Simulation summary

LDA+U run on FeRbCl₃ [Pm3̄m, #221], uniaxial strain ∥ [001]: +0.75% finished: magnetization M = 0.00 μB per atom
vdW-DF2 run on V₂LaO₆ [C2/m, #12], (010)-plane biaxial strain: +3% finished: magnetization M = 0.11 μB per atom
LDA run on Ni3Si [Fm-3m], on the lattice of Fe3Si finished: magnetization M = 0.00 μB per atom
r²SCAN run on Al₇CoNb₂Ti₂ [Imm2, #44] finished: magnetization M = 0.13 μB per atom
LDA run on Mn₃Se₄ [Fd3̄m, #227] finished: magnetization M = 0.44 μB per atom
r²SCAN run on CuPdPtCo [F4̄3m, #216] finished: magnetization M = 0.68 μB per atom
HSE06 run on mu-Fe₇Nb₆ finished: magnetization M = 1.29 μB per atom
PBE+U run on SnMnNaO₄ [Cmcm, #63] finished: magnetization M = 0.57 μB per atom
r2SCAN-L run on Pt₃Co₃MoTi [P4̄m2, #115] finished: magnetization M = 0.42 μB per atom
optPBE-vdW run on Sn₂CoCu₄Ag [Pmm2, #25] finished: magnetization M = 0.10 μB per atom
HSE06 run on CuPdCo₄ [P6̄, #174] (remark: doubtful: the cells may be in different spin or electronic states, so their differences needn't come from the stated change) finished: magnetization M = 1.40 μB per atom
PBEsol run on Ir₂MnGa [P4/mmm, #123], parallel spins finished: magnetization M = 1.00 μB per atom
PBEsol run on CoCuAl [P3m1] finished: magnetization M = 0.50 μB per atom
WC run on VMnInF₆ [P3̄1c, #163] finished: magnetization M = 0.78 μB per atom
AM05 run on WCrSi4C6 [P3m1], +2.4% biaxial strain in the (0001) plane finished: magnetization M = 0.16 μB per atom
r²SCAN run on Ti₂WSe₆ [P3̄1m, #162] finished: magnetization M = 0.22 μB per atom